Relaxed structures from a DFT study of Si on Hf's site next to interstitial H in HfZrO4 (Pc); polar orthorhombic phase, Hf and Zr in alternate (001) planes

They can include metastable forms, forms that only their symmetry keeps from distorting, and reference structures, such as a clean host or a free molecule. Many lattices were held, and may come from another functional. Learned potentials proposed many of the starting structures, and made any amorphous part.

A supercell with the defect (1 H, 23 Hf, 96 O, 1 Si and 24 Zr atoms, net moment 1 μB), relaxed in HSE06:
145
Lattice="-5.2731 -10.1022 5.0861 -5.25 5.0511 -10.1482 5.2808 -5.0511 -10.1641" pbc="T T T"
Zr -0.078 -1.212 -17.764
O -1.352 -4.824 -16.489
O -1.388 0.188 -16.512
O -0.68 -2.179 -15.933
Si -4.761 -8.187 -15.176
Hf -2.348 -6.133 -15.202
Hf 0.235 -3.86 -15.232
Hf -2.424 -1.16 -15.236
O -3.797 -5.203 -13.962
O -1.164 -4.86 -13.966
O -3.803 -0.17 -13.962
O -1.175 0.181 -13.977
O -4.516 -7.819 -13.577
O -1.908 -7.24 -13.447
O -4.551 -2.866 -13.433
O 0.73 -2.864 -13.436
O -1.918 -2.172 -13.433
Zr -2.749 -8.964 -12.694
Zr -0.145 -6.259 -12.685
Zr 2.5 -3.901 -12.683
Zr -2.773 -3.84 -12.671
Zr -0.136 -1.183 -12.701
Zr -2.785 1.204 -12.671
Zr -5.433 -6.169 -12.65
O 3.698 -5.053 -11.503
O -4.032 -10.274 -11.376
O -1.409 -9.934 -11.415
O -4.059 -5.208 -11.401
O 1.154 -5.225 -11.403
O -1.44 -4.887 -11.413
O -4.032 -0.198 -11.411
O -1.392 0.177 -11.421
O -3.382 -7.878 -10.947
O -5.983 -7.252 -10.901
O -0.732 -7.27 -10.885
O 1.966 -2.863 -10.863
O -3.351 -2.847 -10.872
O -5.98 -2.204 -10.868
O -0.71 -2.211 -10.901
O -3.324 2.146 -10.82
Hf 0.189 -8.937 -10.175
Hf 2.77 -6.28 -10.167
Hf -2.457 -6.239 -10.155
Hf -2.436 -1.173 -10.158
Hf -2.437 -11.292 -10.126
Hf -5.079 -8.922 -10.143
Hf -5.075 -3.861 -10.124
Hf 0.177 -3.876 -10.149
Hf -5.069 1.155 -10.139
H 4.579 -4.513 -9.579
O -3.81 -10.272 -8.876
O -1.182 -9.918 -8.902
O -3.818 -5.229 -8.889
O 1.429 -5.236 -8.884
O -6.46 -4.884 -8.885
O -1.188 -4.878 -8.894
O 3.999 -4.949 -8.887
O -3.818 -0.209 -8.886
O -6.459 0.161 -8.88
O -1.183 0.167 -8.902
O -4.539 -7.912 -8.365
O 0.724 -7.918 -8.381
O -7.178 -7.236 -8.363
O -1.919 -7.241 -8.365
O 0.715 -2.863 -8.366
O -1.916 -2.192 -8.371
O -1.896 -12.277 -8.307
O 3.357 -7.244 -8.339
O -4.554 -2.881 -8.334
O -7.183 -2.196 -8.328
O -4.558 2.134 -8.316
Zr -0.115 -11.261 -7.664
Zr -2.772 -8.92 -7.598
Zr 2.494 -8.908 -7.623
Zr -5.408 -6.24 -7.597
Zr -0.145 -6.236 -7.616
Zr -8.048 -3.942 -7.628
Zr -2.771 -3.869 -7.606
Zr 2.455 -3.852 -7.604
Zr -5.408 -1.192 -7.6
Zr -0.151 -1.185 -7.616
Zr -2.768 1.167 -7.62
O -9.14 -5.365 -6.422
O -4.044 -10.286 -6.329
O 1.26 -10.283 -6.344
O -1.399 -9.95 -6.341
O -4.022 -5.244 -6.335
O 1.216 -5.224 -6.329
O -1.404 -4.878 -6.335
O -6.623 -4.823 -6.322
O -4.024 -0.186 -6.326
O -1.395 0.18 -6.338
O -3.354 -7.913 -5.802
O 1.919 -7.896 -5.809
O -0.723 -7.271 -5.82
O -5.992 -7.244 -5.811
O -3.356 -2.855 -5.805
O 1.904 -2.853 -5.805
O -5.985 -2.171 -5.776
O -0.722 -2.209 -5.828
O -3.334 2.198 -5.795
O -0.591 -12.218 -5.719
O -8.611 -2.822 -5.749
Hf -2.47 -11.273 -5.053
Hf -5.096 -8.919 -5.081
Hf 0.199 -8.923 -5.081
Hf -7.75 -6.196 -5.071
Hf -2.446 -6.233 -5.079
Hf -5.074 -3.877 -5.075
Hf -2.434 -1.188 -5.059
Hf 0.178 -3.862 -5.047
O -3.823 -10.282 -3.824
O -1.195 -9.91 -3.809
O -3.827 -5.239 -3.822
O -6.452 -4.881 -3.806
O -1.188 -4.897 -3.819
O -3.823 -0.195 -3.802
O -1.184 0.18 -3.817
O -9.046 -5.293 -3.707
O -1.922 -12.279 -3.263
O -4.562 -7.931 -3.278
O -1.932 -7.233 -3.277
O -4.563 -2.884 -3.27
O 0.703 -2.862 -3.253
O -1.916 -2.23 -3.316
O -7.174 -7.261 -3.25
Zr -2.78 -3.884 -2.551
Zr -2.801 -8.904 -2.534
Zr -5.429 -6.255 -2.529
Zr -0.152 -6.238 -2.533
Zr -0.155 -1.149 -2.446
O -4.049 -10.286 -1.279
O -1.424 -9.915 -1.256
O -4.054 -5.25 -1.258
O -1.42 -4.887 -1.259
O -3.381 -2.878 -0.753
O -3.36 -7.911 -0.724
O -5.982 -7.24 -0.685
O -0.729 -2.236 -0.688
Hf -2.464 -11.285 -0.001
Hf -5.092 -8.939 0.008
Hf -2.453 -6.245 0.014
O -3.835 -10.262 1.21
O -3.843 -5.235 1.261
O -4.554 -7.925 1.829
